Simulation summary

| formula | method | remark | work of separation per unit area [J/m^2] |
|---|---|---|---|
| Ru(0001) (P6₃/mmc) deposited on GaAs(110) (F-43m), fit 3 | r²SCAN+rVV10 | this method failed a lab check: work of separation | 2.61 |